With r²SCAN, we obtain for Nb diffusion along the Σ7 (21-30)[0001] symmetric tilt grain boundary in hcp Ru (remark: this method missed its lab check; may depend on the cell's width) an activation energy for diffusion along [0001] (including any defect formation energy) of 3.34 eV, an activation energy difference relative to bulk diffusion, along the easiest direction of -1.71 eV and an activation energy in the easiest direction minus the bulk value, plus the segregation energy of -2.86 eV.